DFT results

| compound | space group | theory | 450 nm reflectance [%] | 550 nm reflectance [%] | 633 nm reflectance [%] | 650 nm reflectance [%] |
|---|---|---|---|---|---|---|
| La2AgAl3 | Cm | r2SCAN | 58 | 57 | 55 | 55 |
| Y3Mg3IrCuAg | P-6 | r2SCAN | 54 | 55 | 62 | 61 |
| Sr2Au5Ga2 | P4/mmm | r2SCAN | 59 | 53 | 64 | 66 |
| ordered HfAs0.5P0.5 | R3m | r2SCAN | 44 | 50 | 49 | 49 |
| NiIr | R-3m | r2SCAN | 72 | 69 | 71 | 71 |
| TiTaNb14 | Cmmm | r2SCAN | 55 | 52 | 55 | 56 |
| ScMgZr | P4/nmm | r2SCAN | 51 | 60 | 63 | 64 |
| La4Ag2GaAl | R-3m | r2SCAN | 55 | 57 | 54 | 54 |
| ScRuSn4 | I4/mcm | r2SCAN | 53 | 54 | 55 | 55 |
| LaIrGa2Al4 | P4/mmm | r2SCAN | 50 | 50 | 52 | 53 |
| ScMg2Al | Cmcm | r2SCAN | 53 | 59 | 63 | 64 |
| YPt2Ga3 | P6/mmm | r2SCAN | 43 | 46 | 51 | 51 |
| Hf2V3Cr | R-3m | r2SCAN | 56 | 62 | 64 | 63 |
| ordered Hf0.5Zr0.5Si | Amm2 | r2SCAN | 45 | 46 | 51 | 51 |
| VCoNi | Cmcm | r2SCAN | 62 | 64 | 63 | 63 |
| Fe5Si | P4/mmm | r2SCAN | 52 | 54 | 58 | 59 |
| Ta6NbIr | Cmmm | r2SCAN | 57 | 60 | 62 | 63 |
| ScFe5 | F-43m | r2SCAN | 56 | 59 | 65 | 65 |
| HfTaMo2 | P4/mmm | r2SCAN | 44 | 45 | 56 | 60 |
| ZrSnS2 | P63/mmc | r2SCAN | 36 | 34 | 43 | 45 |
| Zr3Rh5 | Cmmm | r2SCAN | 51 | 51 | 54 | 54 |
| Y2W2Si2C | C2/m | r2SCAN | 46 | 47 | 47 | 47 |
| HfPd9Bi2 | P4/mmm | r2SCAN | 58 | 61 | 60 | 60 |
| La2AuSb4 | P-4m2 | r2SCAN+rVV10 | 42 | 41 | 41 | 43 |
| Mg2Zr3Rh3 | P6_3/mcm | r2SCAN | 56 | 58 | 59 | 59 |
| Fe6ZnInN2 | R-3m | r2SCAN | 43 | 45 | 43 | 45 |
| WNi12Sn3 | P4/mmm | r2SCAN | 56 | 59 | 64 | 65 |
| SnP3 | R-3m | r2SCAN | 46 | 40 | 39 | 37 |
| Mg2Ni3P | P63/mmc | r2SCAN | 51 | 45 | 50 | 51 |
| Mg8NiGa2 | C2/m | r2SCAN | 75 | 73 | 72 | 71 |
| Sc6In2B | Fm-3m | r2SCAN | 45 | 46 | 52 | 54 |
| MgZn | Pm-3m | r2SCAN | 79 | 76 | 91 | 92 |